{"formula": "Sc2Al", "sg": "P63/mmc", "case": "(11-20) surface", "xc": "DFT-r2SCAN", "work function [eV]": 3.72}
{"formula": "orthorhombic NbPSe", "sg": "Immm, #71", "case": "wavelength: 555, thickness: 200", "xc": "DFT-PBEsol", "minimum plasma frequency over polarization directions [eV]": 2.83, "middle principal plasma frequency normalised by the highest": 0.97, "reflectance at 555 nm [%]": 50, "localised surface plasmon Q factor (−ε_1/ε_2) for 555 nm light": 0.00, "L*": 75.8, "CIELAB a*": -1}
{"formula": "La5Sb3", "sg": "P63/mcm", "xc": "DFT-r2SCAN", "shear elastic modulus [GPa]": 30, "modulus of elasticity [GPa]": 77}
{"formula": "orthorhombic ZnLaCsTe3", "sg": "Cmcm, #63", "xc": "DFT-r2SCAN", "shear elastic modulus [GPa]": 8, "modulus of elasticity [GPa]": 20}